{"formula": "amorphous indium zinc oxide with an atomic In:Zn ratio of 1:3", "case": "Zn atom (bonded to 4 O; 3.37 Å from the defect) at two interstitial H from a split H2 (charge 0; as one H on metal and a hydroxyl; the metals nearest to either H are Zn at 1.6 Å, Zn at 1.7 Å, Zn at 2.5 Å, Zn at 2.5 Å and In at 2.7 Å)", "xc": "HSE06 on r2SCAN geometries", "remark": "such values missed their lab check; a learned potential made the glass; includes a lasting rearrangement of the glass", "quadrupole coupling C_Q of ⁶⁷Zn [MHz]": 18.3}
{"formula": "amorphous InGaZnO4 (cooled at 3 K/ps)", "case": "Zn atom (bonded to 4 O and 1 H; to 4 O without the defect; 1.73 Å from the defect) at an O vacancy holding one H (charge -1; as H on metal; the missing O was bonded to 1 In, 1 Ga and 1 Zn; nearest metals Zn at 1.7 Å, In at 2.0 Å, Ga at 2.6 Å, Ga at 3.4 Å and Ga at 3.6 Å)", "xc": "r2SCAN meta-GGA", "remark": "such values missed their lab check; a learned potential made the glass; metals trap two of the electrons, and in HSE06 such forms are almost never as stable as charge +1", "quadrupole coupling C_Q of ⁶⁷Zn [MHz]": 18.5, "field-gradient asymmetry η": 0.41}